## NiCoLa2Se6 (space group R-3, No. 148), +4.5% shear strain between [1-100] and [0001]
PBE results
average nearest-neighbor distance ⟨d_NN⟩: 2.567 Å
shortest Ni nearest-neighbour distance: 2.465 Å
longest Ni bond length in the first coordination shell: 2.558 Å

## nickel oxide (NiO), 2D sheet, on the lattice of SnO
PBE results
average nearest-neighbor distance ⟨d_NN⟩: 1.925 Å
geometric thickness (center to center of the outermost atoms): 0.008 Å
average of the 4 shortest interatomic distances from the Ni site: 1.925 Å

## ZrHfS4, 2D sheet, +3% biaxial strain in its plane
PBEsol results
average nearest-neighbor distance ⟨d_NN⟩: 2.559 Å
geometric thickness (center to center of the outermost atoms): 2.787 Å
shortest Zr nearest-neighbour distance: 2.571 Å
longest Zr bond length in the first coordination shell: 2.575 Å

## ZnRe (space group Pm-3m, No. 221), on the lattice of MnZn
PBEsol results
average nearest-neighbor distance ⟨d_NN⟩: 2.547 Å
average of the 8 shortest interatomic distances from the Re site: 2.547 Å